DFT results

crystal	case	functional	remark	result
InGaZnO4 with an amorphous structure	Ga atom (with a share of the trapped electrons; neighbours O at 1.84, 1.87, 1.90 and 1.91 Å; nearest metal In at 3.07 Å; 2.26 Å from the defect) at an O vacancy (charge 0; the missing O was bonded to 1 In, 1 Ga and 1 Zn; nearest metals In at 1.8 Å, Zn at 1.9 Å, Ga at 2.3 Å, In at 2.9 Å and In at 3.5 Å)	DFT (r2SCAN)	such values missed their lab check; a learned potential made the glass	⁷¹Ga quadrupolar coupling constant C_Q 32.4 MHz; quadrupole asymmetry parameter η 0.54
Ga2O3 with an amorphous structure	Ga atom (bonded to 5 O; 2.77 Å from the defect) at interstitial H (charge +1; as a hydroxyl; nearest metals Ga at 2.3 Å, Ga at 2.4 Å, Ga at 2.4 Å, Ga at 2.8 Å and Ga at 3.0 Å)	HSE06 on r2SCAN geometries	such values missed their lab check; a learned potential made the glass	⁷¹Ga quadrupolar coupling constant C_Q -13.1 MHz
amorphous phase of In-Ga-Zn-O with 1:3:2 cation stoichiometry	Ga atom (bonded to 4 O; 3.30 Å from the defect) at an O vacancy holding one H (charge -1; as H on metal; the missing O was bonded to 3 Ga; nearest metals Ga at 1.4 Å, In at 2.1 Å, Zn at 2.4 Å, Ga at 3.3 Å and Ga at 3.4 Å)	DFT (r2SCAN)	such values missed their lab check; a learned potential made the glass; metals trap two of the electrons, and in HSE06 such forms are almost never as stable as charge +1	⁷¹Ga quadrupolar coupling constant C_Q -13.6 MHz; quadrupole asymmetry parameter η 0.20